Calculated properties

When the gas-phase reaction InH2(SiH3) → InH(SiH3) + H is calculated with ωB97M(2)//PBE0-D3(BJ) (remark: not checked against measurements), the bond dissociation enthalpy at 298 K is 295.2 kJ/mol.

When the gas-phase reaction Hf(NMe2)3(hfac) → Hf(NMe2)3 + hfac (hfac: hexafluoroacetylacetonato) is calculated with ωB97M-V//PBE0-D3(BJ) (remark: not checked against measurements), the bond dissociation enthalpy at 298 K is 559.1 kJ/mol, the Gibbs energy of reaction at 298 K and 1 bar is 490 kJ/mol, the Gibbs energy of reaction at 500 K and 1 bar is 442 kJ/mol and the Gibbs energy of reaction at 700 K and 1 bar is 395 kJ/mol.

We ran CCSD(T)//PBE0-D3(BJ) on the gas-phase reaction GaHCl2 → GaHCl + Cl (remark: not checked against measurements) and found that its bond dissociation enthalpy at 298 K is 423.0 kJ/mol.

When the gas-phase reaction GeMe3(OAc) → GeMe3 + OAc is calculated with ωB97M-V//PBE0-D3(BJ) (remark: not checked against measurements), the bond dissociation enthalpy at 298 K is 438.3 kJ/mol, the Gibbs energy of reaction at 298 K and 1 bar is 383 kJ/mol, the Gibbs energy of reaction at 500 K and 1 bar is 344 kJ/mol and the Gibbs energy of reaction at 700 K and 1 bar is 305 kJ/mol.

We ran r2SCAN-D4//PBE0-D3(BJ) on the gas-phase reaction Si(OMe)3(OtBu) → Si(OMe)3 + OtBu (remark: not checked against measurements) and found that its bond dissociation enthalpy at 298 K is 491.3 kJ/mol.

We ran r2SCAN-D4//PBE0-D3(BJ) on the gas-phase reaction P(OtBu)3 → P(OtBu)2 + OtBu (remark: not checked against measurements) and found that its bond dissociation enthalpy at 298 K is 351.1 kJ/mol.

When the gas-phase reaction P(NEt2)3 → P(NEt2)2 + NEt2 is calculated with CCSD(T)//PBE0-D3(BJ) (remark: not checked against measurements), the bond dissociation enthalpy at 298 K is 282.3 kJ/mol.

When the gas-phase reaction SbMe2(NEt2) → SbMe2 + NEt2 is calculated with ωB97M-V//PBE0-D3(BJ) (remark: not checked against measurements), the bond dissociation enthalpy at 298 K is 213.6 kJ/mol, the Gibbs energy of reaction at 298 K and 1 bar is 159 kJ/mol, the Gibbs energy of reaction at 500 K and 1 bar is 121 kJ/mol and the Gibbs energy of reaction at 700 K and 1 bar is 83 kJ/mol.

When the gas-phase reaction Ti(nPr)(OMe)3 → Ti(OMe)3 + nPr is calculated with ωB97M(2)//PBE0-D3(BJ), the bond dissociation enthalpy at 298 K is 227.9 kJ/mol.

When the gas-phase reaction NbCl5(CO) → NbCl5 + CO is calculated with ωB97M(2)//PBE0-D3(BJ) (remark: not checked against measurements), the bond dissociation enthalpy at 298 K is 33.6 kJ/mol.

When the gas-phase reaction IrCl4 → IrCl3 + Cl is calculated with ωB97M(2)//PBE0-D3(BJ) (remark: not checked against measurements; a ground state's spin is unsure), the bond dissociation enthalpy at 298 K is 220.3 kJ/mol.

We ran r2SCAN-D4//PBE0-D3(BJ) on the gas-phase reaction TaF4I → TaF3I + F and found that its bond dissociation enthalpy at 298 K is 574.2 kJ/mol.

We ran PBE0-D3(BJ) on the gas-phase reaction TaBr5 → TaBr4 + Br and found that its bond dissociation enthalpy at 298 K is 274.0 kJ/mol and its reaction entropy at 298 K and 1 bar is 145 J/(mol K).

We ran ωB97M-V//PBE0-D3(BJ) on the gas-phase reaction Cr(CO)5(PMe3) → Cr(CO)4(PMe3) + CO (remark: this method missed its lab check) and found that its bond dissociation enthalpy at 298 K is 168.5 kJ/mol, its Gibbs energy of reaction at 298 K and 1 bar is 122 kJ/mol, its Gibbs energy of reaction at 500 K and 1 bar is 91 kJ/mol and its Gibbs energy of reaction at 700 K and 1 bar is 59 kJ/mol.

When the gas-phase reaction PMe → P + Me is calculated with CCSD(T)//PBE0-D3(BJ), the bond dissociation enthalpy at 298 K is 254.8 kJ/mol.

We ran ωB97M(2)//PBE0-D3(BJ) on the gas-phase reaction Hf(NMe2)4(C2H4) → Hf(NMe2)4 + C2H4 (remark: not checked against measurements; a ligand is only loosely held) and found that its bond dissociation enthalpy at 298 K is 11.6 kJ/mol.

We ran CCSD(T)//PBE0-D3(BJ) on the gas-phase reaction BCl3(NMe3) → BCl3 + NMe3 and found that its bond dissociation enthalpy at 298 K is 137.2 kJ/mol.

When the gas-phase reaction Zn(allyl)2 → Zn(allyl) + allyl is calculated with ωB97M(2)//PBE0-D3(BJ) (remark: not checked against measurements), the bond dissociation enthalpy at 298 K is 240.1 kJ/mol.

We ran ωB97M(2)//PBE0-D3(BJ) on the gas-phase reaction Ta(NEt)(OiPr)3 → Ta(NEt)(OiPr)2 + OiPr (remark: not checked against measurements) and found that its bond dissociation enthalpy at 298 K is 489.7 kJ/mol.

We ran ωB97M(2)//PBE0-D3(BJ) on the gas-phase reaction Te(CF3)2 → Te(CF3) + CF3 (remark: spin-orbit coupling is treated only roughly) and found that its bond dissociation enthalpy at 298 K is 214.5 kJ/mol.

When the gas-phase reaction MoO2Cl2 → MoOCl2 + O is calculated with PBE0-D3(BJ) (remark: not checked against measurements), the bond dissociation enthalpy at 298 K is 571.6 kJ/mol and the reaction entropy at 298 K and 1 bar is 160 J/(mol K).

We ran ωB97M-V//PBE0-D3(BJ) on the gas-phase reaction Zn(NEt2)2 → Zn(NEt2) + NEt2 (remark: not checked against measurements) and found that its bond dissociation enthalpy at 298 K is 305.0 kJ/mol, its Gibbs energy of reaction at 298 K and 1 bar is 245 kJ/mol, its Gibbs energy of reaction at 500 K and 1 bar is 202 kJ/mol and its Gibbs energy of reaction at 700 K and 1 bar is 159 kJ/mol.

We ran PBE0-D3(BJ) on the gas-phase reaction SiMe3Cl → SiMe2Cl + Me and found that its bond dissociation enthalpy at 298 K is 375.2 kJ/mol and its reaction entropy at 298 K and 1 bar is 173 J/(mol K).

When the gas-phase reaction SbCl2(SH) → SbCl2 + SH is calculated with ωB97M-V//PBE0-D3(BJ) (remark: not checked against measurements), the bond dissociation enthalpy at 298 K is 251.3 kJ/mol, the Gibbs energy of reaction at 298 K and 1 bar is 208 kJ/mol, the Gibbs energy of reaction at 500 K and 1 bar is 178 kJ/mol and the Gibbs energy of reaction at 700 K and 1 bar is 148 kJ/mol.

We ran ωB97M-V//PBE0-D3(BJ) in PySCF on the gas-phase reaction BCl2(SH) → BCl2 + SH (remark: not checked against measurements) and found that its bond dissociation enthalpy at 298 K is 445.3 kJ/mol.

We ran r2SCAN-D4//PBE0-D3(BJ) on the gas-phase reaction Hf(nPr)Cl3 → HfCl3 + nPr (remark: not checked against measurements) and found that its bond dissociation enthalpy at 298 K is 286.0 kJ/mol.

When the gas-phase reaction LiMe → Li + Me is calculated with r2SCAN-D4//PBE0-D3(BJ) (remark: not checked against measurements), the bond dissociation enthalpy at 298 K is 177.3 kJ/mol.

We ran ωB97M(2)//PBE0-D3(BJ) on the gas-phase reaction Si(SH)4 → Si(SH)3 + SH (remark: not checked against measurements) and found that its bond dissociation enthalpy at 298 K is 366.9 kJ/mol.

When the gas-phase reaction Sc(NMe2)3 → Sc(NMe2)2 + NMe2 is calculated with ωB97M-V//PBE0-D3(BJ) (remark: not checked against measurements), the bond dissociation enthalpy at 298 K is 365.5 kJ/mol, the Gibbs energy of reaction at 298 K and 1 bar is 308 kJ/mol, the Gibbs energy of reaction at 500 K and 1 bar is 268 kJ/mol and the Gibbs energy of reaction at 700 K and 1 bar is 229 kJ/mol.

We ran r2SCAN-D4//PBE0-D3(BJ) on the gas-phase reaction W(CF3)Cl5 → WCl5 + CF3 (remark: spin-orbit coupling is treated only roughly) and found that its bond dissociation enthalpy at 298 K is 95.6 kJ/mol.

We ran ωB97M(2)//PBE0-D3(BJ) on the gas-phase reaction Zn(iPrCp)2 → Zn(iPrCp) + iPrCp (remark: not checked against measurements) and found that its bond dissociation enthalpy at 298 K is 254.7 kJ/mol.

We ran ωB97M(2)//PBE0-D3(BJ) on the gas-phase reaction SiH2 → SiH + H and found that its bond dissociation enthalpy at 298 K is 321.6 kJ/mol.